DFT results

| Compound | Space group | System | Method | Result |
|---|---|---|---|---|
| SrMg4Ga2 | Cmmm | - | r2SCAN+SOC | density of states within about 0.4 eV of the Fermi energy 0.376 states/eV per atom |
| V6RhCu | Pm-3 | Pt_Rh, 1 of 4 replaced | r2SCAN+rVV10 | density of states within about 0.4 eV of the Fermi energy 1.020 states/eV per atom |
| SrCa2LaNi | P4/mmm | neutral Va_Ca, 30 atoms per supercell | DFT-HSE06 | density of states within about 0.4 eV of the Fermi energy 0.721 states/eV per atom |
| Sc3Cu2Ga9 | Immm | - | DFT-HSE06 | density of states within about 0.4 eV of the Fermi energy 0.286 states/eV per atom |
| Fe5Sn7 | I4mm | - | DFT (LDA) | density of states within about 0.4 eV of the Fermi energy 0.760 states/eV per atom; spin polarisation of the electronic states near the Fermi level -28.92 %; largest atomic spin magnetic moment 2.368 μ_B |
| TiCo2Se3 | P2_1/m | - | DFT-HSE06 | density of states within about 0.4 eV of the Fermi energy 0.169 states/eV per atom; spin polarisation of the electronic states near the Fermi level -90.36 %; largest atomic spin magnetic moment 2.065 μ_B |
| TaCo6Ge6 | P6/mmm | - | HISS | density of states within about 0.4 eV of the Fermi energy 0.253 states/eV per atom |
| Hf2Sn | Cmcm | - | DFT-PBEsol | density of states within about 0.4 eV of the Fermi energy 0.632 states/eV per atom |
| HfTiTe4 | P2/m | Y_Hf, 1 of 4 replaced | HSE06+D3(BJ) | density of states within about 0.4 eV of the Fermi energy 0.166 states/eV per atom |
| ZrTi5C6 | P-3m1 | - | AM05 | density of states within about 0.4 eV of the Fermi energy 0.169 states/eV per atom |
| RbF2 | I4/mmm | O_F, 1 of 16 replaced | DFT-r2SCAN | density of states within about 0.4 eV of the Fermi energy 0.991 states/eV per atom |
| shandite-type Pd3Tl2S2 | - | neutral S_Tl (6-fold site), 28 atoms per supercell | HSE12s | density of states within about 0.4 eV of the Fermi energy 0.361 states/eV per atom |